formula	symmetry	theory	absorption of a small sphere in water (400 to 700 nm) [μm²/μm³]	absorption of a small sphere in water (700 to 1350 nm) [μm²/μm³]
Sr2NiGa3	Pmm2	r²SCAN	29	5.3
HfCu2Zn3	P6/mmm	r²SCAN	20	5.0
Pd8SnSi2	C2/m	r²SCAN	20	6.4
PbIrBr6	C2/m	r2SCAN+rVV10	3.8	3.6
Ba3Ag3In	Cmcm	r²SCAN	36	6.2
Ba4Pt3Ag	Pmm2	r²SCAN	15	5.4
BaCo2Ga3Al6	P6/mmm	r²SCAN	10	2.7
Y5AsSe5	C2/m	r2SCAN+rVV10	5.3	25